First-principles data

Crystal, Symmetry, Method, Remark, Highest zone-center phonon frequency [cm-1]
tetragonal Ag2CdI4, #121, DFT (PBEsol), without LO-TO splitting, 144